Pd2Si (palladium silicide) (Fm-3m, #225) by GGA-PBE => DOS within ~0.2 eV of E_F 0.604 states/eV per atom, average v_F 5.558 10⁵ m/s